DFT results

| Formula | Space group | Method | Spin Hall conductivity (r2SCAN) [ħ/e S/cm] | r²SCAN intrinsic SHC for a spin current polarized along its flow direction [ħ/e S/cm] |
|---|---|---|---|---|
| Hf$_3$Ta$_2$C$_5$ | No. 71 | r2SCAN, intrinsic part, bands filled at 300 K | -185 | 50 |